DFT results

| Crystal | Method | Remark | s.d. over sites of ΔE(hydride → OH next to two trapped electrons) for q = -1 [eV] |
|---|---|---|---|
| H interstitial in amorphous In-Ga-O (In:Ga = 1:1) | DD-PBE0 | a learned potential made the glass; not checked against measurements; some of its traps are shallow in r2SCAN, and may ionise in a larger cell | 0.36 |